Computed values

compound & symmetry & functional & remark & result \\
\hline
yttrium chromium gallium carbide Y$_2$CrGaC & P4/mmm, No. 123 & DFT-r2SCAN & - & field gradient Vzz (Ga) -3.17 ×10²¹ V/m²; field gradient's asymmetry (Ga) 0.00; quadrupole coupling size (Ga) 13.1 MHz; highest NQR line (Ga) 6.56 MHz; field gradient Vzz (C) -2.60 ×10²¹ V/m²; field gradient's asymmetry (C) 0.00 \\
calcium rhodium platinum silicide Ca$_2$Rh$_3$PtSi$_4$ & P$\bar{4}$m2, No. 115 & DFT-r2SCAN & - & states at the Fermi level per eV per atom of its element (Ca 3d) 0.45; states at the Fermi level per eV per atom of its element (Rh 4d) 0.56; states at the Fermi level per eV per atom of its element (Pt 5d) 0.24; states at the Fermi level per eV per atom of its element (Si 3p) 0.52 \\
Sc4NiZnGa2 & R-3m & DFT-r2SCAN & metallic, and in good metals electrons carry most of the heat & bulk over shear modulus 1.85; longitudinal sound speed 5.56 km/s; transverse sound speed 3.11 km/s; mean sound speed 3.46 km/s; Debye temperature 395 K; minimum lattice thermal conductivity 0.96 W/(m K) \\
UPt2Ge2 & P4/nmm & DFT-r2SCAN & - & plasma frequency 3.13 eV; rms Fermi velocity 3.99 ×10⁵ m/s; resistivity times mean free path 21.5 ×10⁻¹⁶ Ω m²; lowest plasma frequency 2.23 eV; highest plasma frequency 3.50 eV; resistivity times mean free path along best axis 18.0 ×10⁻¹⁶ Ω m² \\
Mg$_3$Rh$_2$Cu intermetallic & Cmmm, No. 65 & DFT-r2SCAN & - & width of hyperbolic range 0.00 eV; mean interband ε2 from 800 to 2500 nm 37 \\
Y6PdAl2 & P42/mnm & DFT-r2SCAN & - & volume 26.6 Å³ per atom \\
Sr2MgTaO6 & Fm-3m & DFT-r2SCAN & - & plasma frequency 2.04 eV; rms Fermi velocity 2.59 ×10⁵ m/s; resistivity times mean free path 31.8 ×10⁻¹⁶ Ω m²; spin polarisation of current -100 % \\
sodium strontium iron fluoride NaSrFeF$_6$ & P2$_1$2$_1$2$_1$, No. 19 & r2SCAN+U shifted to the HSE06 gap & - & refractive index at long wavelengths 1.45; electronic permittivity 2.10; refractive index at 589 nm 1.46; birefringence at long wavelengths 0.004; birefringence at 589 nm 0.004; Abbe number 60 \\
yttrium copper tin telluride YCuSnTe$_3$ & Cmcm, No. 63 & DFT-HSE06 & - & calculated band gap 0.91 eV \\
CrZn$_2$Al intermetallic & P4/mmm, No. 123 & DFT-r2SCAN & - & net moment 0.00 μB per atom \\
potassium cadmium manganese chloride KCdMnCl$_5$ & C2/c, No. 15 & r2SCAN+U+rVV10 & - & hole mass (at 9° from the normal to the bc plane) 1.7 m_e; hole mass (at 9° from c) 9.3 m_e \\
Rb3MnCl5 & I4/mcm & r2SCAN+U+rVV10 & - & energy of formation -2.05 eV per atom \\
chromium iridium boride Cr$_3$IrB$_3$ & Cmcm, No. 63 & DFT-r2SCAN & - & net moment 0.00 μB per atom \\
V5S8 & P312 & r2SCAN+rVV10 & - & electrons per atom (filled shells, V 3d) 3.9; band centre from the Fermi level (filled shells, V 3d) -2.48 eV; electrons per atom (filled shells, S 3p) 4.5; band centre from the Fermi level (filled shells, S 3p) -3.99 eV \\
BiCrWO6 & P42nm & r2SCAN+U & - & Neel temperature 13 K; mean field temperature 18 K; Curie Weiss temperature -2.1 K; magnon bandwidth 4.0 meV; fastest magnon speed 1.0 km/s \\
La$_3$O$_7$Sb & P$\bar{1}$, No. 2 & DFT-r2SCAN & - & elastic constant (C11) 232 GPa; elastic constant (C12) 100 GPa; elastic constant (C13) 108 GPa; elastic constant (C22) 207 GPa; elastic constant (C23) 93.0 GPa; elastic constant (C33) 244 GPa \\